Calculated properties

r2SCAN+rVV10 predicts that the reaction GeCl2(g) → GeCl2* (addition to dangling bonds; the Ge atom bridges the two sites) at two neighbouring atoms of a step's edge (bare Si and bare Si) on H-covered Si(001)-(2×1) with unrebonded SB step edges, apart from the reacting sites (4.73 nm² simulation cell) (remark: one of the step's bonds has already formed) has a zero-point correction to the adsorption energy before reaction of 0.03 eV.